Computed values

We ran HSE06 hybrid DFT on an oxygen–silicon divacancy (V(O)–V(Si)) in α-quartz SiO2 (space group P3221, #154) (remark: a lower state of v_O–v_Si(+2) may be missing; v_O–v_Si(+2) may not be converged) and found that its net spin moment (charge +2) is 0 μB.